| formula | space group | case | method | remark | vacuum work function [eV] |
|---|---|---|---|---|---|
| Ba2 Sr2 Zn1(101) surface | I4/mmm | slab thickness = 12.1 Å | SOGGA | - | 2.35 |
| Mg1 Sc1 Zr1(100) surface | P4/nmm | slab thickness = 8.0 Å | r2SCAN | - | 3.26 |
| V3 W5(110) surface | P4/mmm | slab thickness = 4.4 Å | r2SCAN+SOC | - | 4.75 |
| ordered In0.2Ga0.8As0.2Sb0.8(010) surface | Cm | slab thickness = 6.5 Å | PBEsol | - | 4.70 |
| Cu1 Pd1 Sc1(100) surface | Cmcm | slab thickness = 6.4 Å | HSE06 | - | 4.04 |
| HfPd2In | P4/mmm | (110) surface, 4.7 Å film | r2SCAN+SOC | - | 4.22 |
| B1 La2 Pd6(0001) surface | P-3m1 | slab thickness = 5.3 Å | r2SCAN | doubtful | 3.49 |
| Ag4 Sc1 Y1(100) surface | Cmmm | slab thickness = 5.1 Å | HISS | - | 3.47 |
| Ag1 Cu4(100) surface | P4/nmm | slab thickness = 10.8 Å | r2SCAN | doubtful: this method may have relaxed the cell to another structure than the given one | 4.29 |
| Hf1 Si3 Ta4(100) surface | I4/mcm | slab thickness = 10.0 Å | PBEsol | - | 4.62 |
| Ag1 Hf1 In1 Pd1(110) surface | F-43m | slab thickness = 4.7 Å | HSE06 | - | 4.09 |
| Cr1 Mo8(100) surface | I4/mmm | slab thickness = 9.3 Å | r2SCAN | - | 4.03 |
| Al2 Au2 Zr1 | - | (100) surface slab, ~8 Å thick | PBEsol | - | 4.51 |
| B2 C1 Y1(010) surface | Pbam | slab thickness = 3.4 Å | HSE06 | doubtful | 2.65 |
| MnAl (manganese aluminum) | Pm-3m | (110) surface plane, slab thickness = 6.2 Å | HSE06 | - | 4.46 |
| Co4Ni5 | I4/mmm | (001) surface, 6.9 Å film | r2SCAN | - | 4.63 |
| Nb2 Ta1 W8(001) surface | C2/m | slab thickness = 6.9 Å | vdW-DF-cx | - | 3.34 |
| Mo1 Nb1 Pt4(110) surface | Pmmm | slab thickness = 4.5 Å | r2SCAN | - | 4.89 |
| Ir2 Rh1(110) surface | P4/mmm | slab thickness = 7.6 Å | SG4 | - | 5.35 |
| Ni2 W1(10-10) surface | P6/mmm | slab thickness = 3.5 Å | BEEF-vdW | - | 5.02 |
| BaIrRhP2 | I-4m2 | (100) surface, 5.9 Å film | BLYP | doubtful: the cells may differ in a second way, such as a distortion that only some of them made, so their differences needn't come from the stated change | 3.73 |
| Al1 Cu3 Ni4(100) surface | I4/mmm | slab thickness = 7.2 Å | N12 | - | 4.41 |
| Hf1 In4 Pd5(110) surface | P4/mmm | slab thickness = 9.4 Å | HISS | - | 4.48 |
| ordered PdIn0.5Ga0.5(11-20) surface | P6_3/mmc | slab thickness = 8.3 Å | r2SCAN+SOC | - | 4.50 |
| Ag1 Ba2 O4(001) surface | I4/mmm | slab thickness = 19.3 Å | PBEsol | - | 3.61 |
| Sr3Au2Ga4 | C2/m | (010) surface, 9.0 Å film | HSEsol | - | 3.32 |
| C1 Ge1 Si1 Sn1(100) surface | Pmm2 | slab thickness = 5.4 Å | r2SCAN+SOC | - | 4.61 |
| C2 Nb2 Ta1 V1(11-20) surface | P3m1 | slab thickness = 4.6 Å | PBEsol | - | 3.56 |
| Ge1 Ni3 Si1(11-20) surface | P-6m2 | slab thickness = 7.6 Å | HSE06 | - | 4.89 |
| RuIr2Co | - | (100) film, about 8 Å thick ({110} on the underlying tetragonal axes) | HSE06 | doubtful | 5.11 |
| Li3In2 | R-3m | (10-11) surface, 11.7 Å film | AM05 | - | 2.91 |
| Mn1 Rh3 Sc2(010) surface | Cmmm | slab thickness = 19.7 Å | HSE06 | - | 3.91 |